Computed values

## an O vacancy with added Cl near the interface of Al2O3 on As-terminated In0.5Ga0.5As(001), 1.0 Å into the amorphous Al2O3 from interface 1, the upper As-terminated (001) face of In0.5Ga0.5As against Al2O3
HISS results
remark: one site in one model; the glass itself may hold the carrier; the defect moves or rebonds away from this site; includes a wider rearrangement of the stack; the same calculation in HSE06 missed its lab check
+1/-1 trap level above the In0.5Ga0.5As valence band edge: 0.76 eV